[HSE06 on r2SCAN geometries] amorphous indium-gallium oxide (1:2 In:Ga), O atom (bonded to 3 Ga at 1.79 to 1.93 Å), quenched, defect-free, sample ID 4 (remark: such values missed their lab check; a learned potential made the glass; the sign means little, as η is near 1): ¹⁷O C_Q = 4.79 MHz
[LAK on r2SCAN geometries] amorphous indium-zinc oxide (2:1 In:Zn), O atom (bonded to 1 In and 3 Zn; 2.77 Å from the defect) at interstitial H (charge +1; as a hydroxyl; nearest metals In at 2.6 Å, In at 2.6 Å, In at 2.7 Å, Zn at 2.8 Å and Zn at 2.9 Å) (remark: such values missed their lab check; a learned potential made the glass): ¹⁷O C_Q = 2.18 MHz
[LAK on r2SCAN geometries] amorphous InGaZnO4 of low density (4.75 g/cm³), O atom (bonded to 3 In; 3.38 Å from the defect) at an O vacancy with one H 3.0 Å away (charge -1; as H on metal; the missing O was bonded to 2 In and 1 Zn; the metals nearest to the vacant site are In at 1.4 Å, In at 2.4 Å, Zn at 2.6 Å, Ga at 3.1 Å and In at 3.7 Å) (remark: such values missed their lab check; a learned potential made the glass; metals trap two of the electrons, and in HSE06 such forms are almost never as stable as charge +1): ¹⁷O C_Q = 5.27 MHz
[LAK on r2SCAN geometries] amorphous In-Ga-Zn oxide (In:Ga:Zn = 1:3:6), O atom (bonded to 1 Ga and 3 Zn; 2.73 Å from the defect) at an O vacancy holding one H (charge +1; as H on metal; the missing O was bonded to 1 Ga and 2 Zn; nearest metals Zn at 1.8 Å, Ga at 1.8 Å, Ga at 2.8 Å, Zn at 2.9 Å and Zn at 3.4 Å) (remark: such values missed their lab check; a learned potential made the glass; the sign means little, as η is near 1): ¹⁷O C_Q = 2.09 MHz